First-principles data

According to r2SCAN-L, V2Mn3Al in P4/mmm, No. 123 (remark: doubtful) has a DOS near EF (about ±0.2 eV) of 0.590 states/eV per atom, a spin polarisation of the electronic states near the Fermi level of 18.37 % and a maximum site-projected spin moment of 2.678 μB.
According to DFT-PBEsol, Ta3Ru2 in R-3m, No. 166 has a DOS near EF (about ±0.2 eV) of 0.991 states/eV per atom.
According to DFT (LDA), CsRbNbCl4Br2 in I-4m2, No. 119 ([001] axis strained uniaxially by +3%) has a DOS near EF (about ±0.2 eV) of 1.177 states/eV per atom.
According to TM, PdAu2 in C2/m, No. 12 (ε = -3.6% along [010], all other strain components zero) has a DOS near EF (about ±0.2 eV) of 0.348 states/eV per atom.
According to DFT-r2SCAN, InGaBi2 in P3m1 has a DOS near EF (about ±0.2 eV) of 0.060 states/eV per atom.
At the DFT-PBEsol level, Ta2Co3Al in P4/mmm, No. 123 shows a DOS near EF (about ±0.2 eV) of 0.917 states/eV per atom.
According to WC, TaRu in P4/mmm (+1.5% uniaxial strain along [001], other dimensions held) has a DOS near EF (about ±0.2 eV) of 1.024 states/eV per atom and a Fermi velocity averaged over the Fermi surface of 4.816 10⁵ m/s.
At the BEEF-vdW level, In5N3P2 in R3m, No. 160 shows a DOS near EF (about ±0.2 eV) of 0.076 states/eV per atom.